rhombohedral Ni2Mn3O8 in R-3m, rhombohedral was studied in r2SCAN+U, where its density equals 4.88 g/cm³ and its formation energy with respect to competing phases equals 51 meV/atom.